Within PBEsol, L12 LaTl3 (r2SCAN structure) is found to have a ballistic conductance per unit area across the (001) plane of 0.560 ×10¹⁵ S/m², a ballistic conductance per unit area across the (110) plane of 0.567 ×10¹⁵ S/m² and a ballistic conductance per unit area across the (111) plane of 0.556 ×10¹⁵ S/m².

the gas-phase reaction SeH(NiPr2) → SeH(NHiPr) + propene was studied in transition-state theory on PBE0-D3(BJ) (remark: not checked against measurements), where its log10 of the first-order rate coefficient at the high-pressure limit, in s⁻¹, at 200 °C equals -14.8, its log10 of the first-order rate coefficient at the high-pressure limit, in s⁻¹, at 300 °C equals -9.8 and its log10 of the first-order rate coefficient at the high-pressure limit, in s⁻¹, at 400 °C equals -6.3.

polar orthorhombic (Pca21) Hf0.5Zr0.5O2 with Gd on 6.25% of the cation sites and Ta on 6.25% of the cation sites (stress-free, one quasi-random Hf14Zr14Gd2Ta2O64 cell) was studied in r2SCAN (remark: not checked against measurements), where its BH equals 206 GPa and its arithmetic mean of the Voigt and Reuss shear moduli equals 107 GPa.

the aqueous cleavage of the Si-O bond of Si(OH)3-OCH3 (a cluster model of deposited SiO2) by HF (3 further explicit waters, etchant at 1 mol/L, associative path) was studied in LC-ωPBE-D3(BJ)/SMD//B3LYP-D4 (remark: this method missed its lab check; the change with temperature is unreliable), where its base-10 logarithm of the per-bond Eyring rate in s⁻¹ at 80 °C and an etchant concentration of 1 mol L⁻¹ equals 1.2.